Simulation summary

Ba4BiPO [I4mm]
functional: r2SCAN+rVV10
remark: has imaginary modes
min. phonon freq. (imag. as negative): -8 cm⁻¹
ω_max: 369 cm⁻¹
zone-center wavenumber νLO of the highest longitudinal mode: 317 cm⁻¹

BaVF5 [C2/c]
functional: r2SCAN+U
remark: has imaginary modes
min. phonon freq. (imag. as negative): -15 cm⁻¹
ω_max: 663 cm⁻¹
zone-center wavenumber νLO of the highest longitudinal mode: 663 cm⁻¹

La4Sn2O [I4/mmm]
functional: DFT-r2SCAN
remark: has imaginary modes
min. phonon freq. (imag. as negative): -49 cm⁻¹
ω_max: 420 cm⁻¹

CaGaTaO5 [C2/c]
functional: DFT-r2SCAN
remark: has imaginary modes
min. phonon freq. (imag. as negative): -30 cm⁻¹
ω_max: 912 cm⁻¹

BaBiO3 [Pm-3m]
functional: DFT-r2SCAN
remark: has imaginary modes
min. phonon freq. (imag. as negative): -295 cm⁻¹

Cs2TlAs [Amm2]
functional: r2SCAN+rVV10
remark: has imaginary modes
min. phonon freq. (imag. as negative): -9 cm⁻¹
ω_max: 163 cm⁻¹
zone-center wavenumber νLO of the highest longitudinal mode: 163 cm⁻¹

Cs2TlCl5 [Pnma]
functional: r2SCAN+rVV10
remark: has imaginary modes
min. phonon freq. (imag. as negative): -13 cm⁻¹
ω_max: 279 cm⁻¹
zone-center wavenumber νLO of the highest longitudinal mode: 279 cm⁻¹

ZnMnF5 [C2/c]
functional: r2SCAN+U
remark: has imaginary modes
min. phonon freq. (imag. as negative): -17 cm⁻¹
ω_max: 709 cm⁻¹
zone-center wavenumber νLO of the highest longitudinal mode: 709 cm⁻¹

BaEuSiS4 [P21/m]
functional: r2SCAN+rVV10
remark: has imaginary modes
min. phonon freq. (imag. as negative): -24 cm⁻¹
ω_max: 571 cm⁻¹
zone-center wavenumber νLO of the highest longitudinal mode: 571 cm⁻¹

Mg14FeCrO16 [Pmmm]
functional: r2SCAN+U
remark: has imaginary modes
min. phonon freq. (imag. as negative): -183 cm⁻¹
ω_max: 698 cm⁻¹
zone-center wavenumber νLO of the highest longitudinal mode: 698 cm⁻¹

BiCoF5 [C2/c]
functional: r2SCAN+U
remark: has imaginary modes
min. phonon freq. (imag. as negative): -17 cm⁻¹
ω_max: 573 cm⁻¹
zone-center wavenumber νLO of the highest longitudinal mode: 562 cm⁻¹

K2InCl4F [P4/mmm]
functional: r2SCAN+rVV10
remark: has imaginary modes
min. phonon freq. (imag. as negative): -35 cm⁻¹
ω_max: 518 cm⁻¹
zone-center wavenumber νLO of the highest longitudinal mode: 518 cm⁻¹